First-principles data

1. CaMg₂Ir (Cmcm), (001) plane strained biaxially by +1%: HSE06 hybrid DFT electronic DOS in a window of about ±0.2 eV centered on the Fermi energy 0.333 states/eV per atom
2. holmium monoselenide (I4/mmm), +2% [100] uniaxial strain: WC electronic DOS in a window of about ±0.4 eV centered on the Fermi energy 0.511 states/eV per atom, maximum site-projected spin moment 4.093 μ_B